Calculations on neutral V_O (next to 1 Cd, 3 Mg and 2 Zn) in ZnCdMg2O4 (space group P4/mmm) (32-atom cell) with B1WC yield a calculated maximum bandgap in the neighbourhood of the Fermi energy of 2.237 eV and a calculated energy of the lowest unoccupied state relative to the highest occupied state of 2.237 eV.